Computed values

Q: What does HISS give for an O vacancy near the SiO2/polar-Al0.25Ga0.75N interfaces (3.0 Å into the amorphous SiO2 from interface 1, the metal face, (0001), of Al0.25Ga0.75N against SiO2, total charge 0, reaction: Si-Si + H2O → Si-OH + H-Si) (remark: one path at one site in one model; the molecule starts bonded to another atom; may include a change elsewhere in the stack; not checked against measurements)?
A: The energy of reaction (final minus initial state) is 0.70 eV.

Task: estimate the r2SCAN+rVV10 result for a regular bond between Si and O near the interface of HfO2/SiO2/Si(110) (1.0 Å into the amorphous SiO2 from interface 1, the upper (110) face of Si against SiO2, total charge 0, reaction: among the atoms of Si-O + HF, a step that breaks O-H and F-H and forms O-H, Si-F, O-Hf and Si-F) (remark: one path at one site in one model; not checked against measurements).
Answer: energy of reaction (final minus initial state) 0.44 eV

Task: estimate the hybrid DFT (HSE06) result for a near-interface Al-O bond (regular, non-defective) in the Al2O3/In0.5Ga0.5As(001) stack with the cation-terminated substrate (1.3 Å into the amorphous Al2O3 from interface 1, the upper cation-terminated (001) face of In0.5Ga0.5As against Al2O3, total charge 0, reaction: among the atoms of Al-O + HCl, a step that breaks In-Cl, O-Al, Al-O and O-H and forms As-In, O-H, Al-O and Al-Cl) (remark: one path at one site in one model; an end point may not be fully relaxed; not checked against measurements).
Answer: energy of reaction (final minus initial state) 1.54 eV

Q: What does HISS give for dangling bond on a germanium atom with two Ge and one O nearest neighbors, in the vicinity of the Al2O3/Ge(001) interface (0.3 Å into the Ge from interface 2, the lower (001) face of Ge against Al2O3, total charge 0, reaction: Ge-H + H′2 → Ge-H′ + HH′) (remark: one path at one site in one model; not checked against measurements)?
A: The energy of reaction (final minus initial state) is 0.00 eV.